First-principles data

Task: estimate the GLLB-SC result for Al2PSb [Pmc21] (at 6 GPa).
Answer: calculated minimum direct energy gap 1.594 eV